[r2SCAN+rVV10] BaTb2S4 (Pnma): closest Tb–S contact distance = 2.71 Å, closest Ba–S contact distance = 3.19 Å
[r²SCAN] Ga₂ZnPdBa (I4̄m2, #119): unscreened Drude plasma frequency ħω_p = 4.49 eV, minimum Drude plasma frequency over polarization directions = 4.33 eV, energy of the lowest plasmon mode = 11.39 eV, Q_LSP (−ε′/ε″) at 633 nm = 0.54, solar absorptivity of the opaque material = 39 %, T_vis of a 10 nm film = 32 %